TlIn3I4 [No. 25] | r²SCAN+rVV10 | hole effective mass in the heaviest direction: 1.53 m_e | splitting between the top two valence bands at the VBM: 0.33 eV | minimum CB to CB+1 separation ΔE_min around the CBM: 0.54 eV | smallest energy separation to the next band among states near the valence band maximum: 0.29 eV